DFT results

According to r²SCAN+rVV10, Fe adatom on free-standing 1H-WS2 monolayer with a WS_3 vacancy cut from the upper face, one W removed with three of its S neighbours (adsorption from the upper side, relaxed) has a Bader charge of Fe of 0.68 e, a Hirshfeld magnetic moment of Fe of 2.70 μB, a M_tot of 2 μB, a d_min(Fe–S) of 2.22 Å and a d_min(Fe–W) of 3.01 Å.
According to r²SCAN+rVV10, one Fe atom on freestanding single-layer h-BN with an isolated N monovacancy (adsorption from the upper side, relaxed) has a Bader charge of Fe of -0.10 e, a Hirshfeld magnetic moment of Fe of 1.42 μB, a M_tot of 1 μB and a d_min(Fe–B) of 1.90 Å.
According to r2SCAN meta-GGA, Fe on Al's site at the intrinsic stacking fault on (111) in AlP (space group F-43m) (charge 0) has a Bader charge of Fe at the site nearest the fault plane of 0.96 e, a shortest interatomic distance from Fe at the site adjacent to the fault plane (closest site) of 2.352 Å, a net atomic charge of Fe from Bader analysis, far from the fault of 0.96 e, a shortest bond length of Fe in the bulk-like region away from the fault of 2.353 Å and a relaxation volume Ω_rel in the bulk-like region distant from the fault of -1.2 Å³.
At the r²SCAN on r²SCAN+rVV10 geometries level, a Fe atom (bonded to 5 C) of gaseous pentacarbonyliron (Fe(CO)5) (free molecule) shows a ground-state partial charge on Fe from Bader analysis of 0.73 e and a Bader charge on core-ionised Fe, counting the hole's positive charge of 0.69 e.
At the r²SCAN+rVV10 level, single Fe atom on S-deficient freestanding monolayer 1H-MoS2, one S atom removed from the top surface (adsorption site on approach from below) shows a Bader charge of Fe of 0.78 e, a Hirshfeld magnetic moment of Fe of 2.76 μB, a M_tot of 2 μB, a d_min(Fe–S) of 2.24 Å and a d_min(Fe–Mo) of 2.82 Å.
At the r2SCAN meta-GGA level, Fe_Ga at the (111) intrinsic stacking fault in gallium antimonide (space group F-43m) (q = 0) shows a Bader charge of Fe at the site nearest the fault plane of 0.56 e, a shortest interatomic distance from Fe at the site adjacent to the fault plane (closest site) of 2.619 Å, a net atomic charge of Fe from Bader analysis, far from the fault of 0.55 e, a shortest bond length of Fe in the bulk-like region away from the fault of 2.619 Å and a relaxation volume Ω_rel in the bulk-like region distant from the fault of -1.8 Å³.